Q: What does rev-vdW-DF2 give for the surface reaction Mo(OH)Cl4* + H* ⟶ MoCl4* + H2O* on the Mo(321) slab (remark: this method missed its lab check; only an estimate, as no saddle converged; the top lies below the separated reactants or products)?
A: The activation barrier with respect to the separately adsorbed reactants is 0.52 eV.

Q: What does rev-vdW-DF2 give for the reaction 2 NH* → NH2* + N* on N/Ti-terminated TiN(100) (remark: this method missed its lab check)?
A: The activation barrier with respect to the separately adsorbed reactants is 1.02 eV.

Q: What does rev-vdW-DF2 give for the reaction of adsorbed Al(CH3CH(CH2)CH3)3 with adsorbed TiF4 to form adsorbed Al(CH3CH(CH2)CH3)3F and TiF3 on the Al-terminated (110) surface of γ-TiAl (remark: this method missed its lab check; a lower path, on which other bonds change too, may exist; a much lower path may exist; further bonds break past the saddle)?
A: The activation barrier with respect to the separately adsorbed reactants is 2.15 eV.

Task: estimate the r2SCAN+rVV10//rev-vdW-DF2 result for the step NiCl* + H* ⟶ HCl* + Ni* on the Ni(111) slab (remark: the same calculation in rev-vdW-DF2 missed its lab check; probably too high; only an estimate, as no saddle converged).
Answer: activation barrier with respect to the separately adsorbed reactants 1.94 eV

Q: What does rev-vdW-DF2 give for the reaction Ru(PhEt)* + O* → Ru(cyclo[C(CH2CH2)CHCHCHCHCH])* + OH* on Ru(10-15) (PhEt: ethylbenzene) (remark: this method missed its lab check)?
A: The activation barrier with respect to the separately adsorbed reactants is 1.81 eV.

Q: What does RPBE//rev-vdW-DF2 give for the reaction Sc(N(CH3)2)2* + H* → Sc(N(CH3)2)* + HN(CH3)2* on Al/Sc-terminated Al3Sc(111) (remark: the saddle is only one stage's, and another may be higher; DFT didn't follow the whole path)?
A: The activation barrier with respect to the separately adsorbed reactants is 0.92 eV.

Q: What does RPBE//rev-vdW-DF2 give for the reaction Rh(MeCp)(chd)* + H* → Rh(chd)* + MeCpH* on Rh(111) (MeCpH: 1-methylcyclopentadiene, chd: 1,3-cyclohexadiene) (remark: the saddle is only one stage's, and another may be higher; DFT didn't follow the whole path; the saddle is mainly another motion than the bond's breaking)?
A: The activation barrier with respect to the separately adsorbed reactants is 0.95 eV.

Task: estimate the optB88-vdW//rev-vdW-DF2 result for the surface reaction IrCl3* + H* ⟶ IrCl2* + HCl* on the Ir(111) slab (remark: the same calculation in rev-vdW-DF2 missed its lab check; only an estimate, as no saddle converged).
Answer: activation barrier with respect to the separately adsorbed reactants 1.00 eV

Q: What does optB88-vdW//rev-vdW-DF2 give for the reaction NH2* + NH* → NH3* + N* on Hf/N-terminated HfN(100) (remark: the same calculation in rev-vdW-DF2 missed its lab check; the program warned about an electronic state; the top lies below the separated reactants or products)?
A: The activation barrier with respect to the separately adsorbed reactants is 1.20 eV.

Task: estimate the optB88-vdW//rev-vdW-DF2 result for the reaction NH* + O* → OH* + N* on Co(0001) (remark: the same calculation in rev-vdW-DF2 missed its lab check).
Answer: activation barrier with respect to the separately adsorbed reactants 1.46 eV

Task: estimate the RPBE//rev-vdW-DF2 result for the step in which adsorbed TiCl4 and adsorbed AlCl3 react to give adsorbed AlCl4 and adsorbed TiCl3 on Al-terminated Al3Ti(110) (remark: the program warned about an electronic state; close to its periodic image, so may depend on the cell's size; only an estimate, as no saddle converged).
Answer: activation barrier with respect to the separately adsorbed reactants 1.34 eV

Task: estimate the r2SCAN+rVV10//rev-vdW-DF2 result for the reaction of Si3H8* with F* to form SiH3SiH2SiH2* and HF* on Si-terminated C49-TiSi2(021) (cell with a < c < b) (remark: the same calculation in rev-vdW-DF2 missed its lab check; an adsorbate has partly split; the surface itself rearranges; a lower path, on which other bonds change too, may exist; a much lower path may exist).
Answer: activation barrier with respect to the separately adsorbed reactants 2.51 eV

Q: What does optB88-vdW//rev-vdW-DF2 give for the reaction Pt(Cp)* + H* → Pt* + CpH* on Si-terminated PtSi(011) (axes b < a < c) (remark: the same calculation in rev-vdW-DF2 missed its lab check; only an estimate, as no saddle converged)?
A: The activation barrier with respect to the separately adsorbed reactants is 1.47 eV.

Q: What does optB88-vdW//rev-vdW-DF2 give for the reaction Ni(CH2CHCH2)* + H* → Ni* + CH3CHCH2* on Ni-terminated δ-Ni2Si(100) (axes b < a < c) (remark: the same calculation in rev-vdW-DF2 missed its lab check; the saddle is only one stage's, and another may be higher; DFT didn't follow the whole path)?
A: The activation barrier with respect to the separately adsorbed reactants is 0.49 eV.

Q: What does rev-vdW-DF2 give for the surface step HCl* + O* → OH* + Cl* over Si-terminated MoSi2(112) (tetragonal phase) (remark: this method missed its lab check; the surface itself rearranges; the top lies below the separated reactants or products)?
A: The activation barrier with respect to the separately adsorbed reactants is -0.05 eV.

Task: estimate the optB88-vdW//rev-vdW-DF2 result for the reaction Ta(NH)I4* + H* → Ta(NH)I3* + HI* on N-terminated ε-TaN(10-11) (remark: the same calculation in rev-vdW-DF2 missed its lab check; a much lower path may exist; a reactant or product has no intact minimum).
Answer: activation barrier with respect to the separately adsorbed reactants 2.93 eV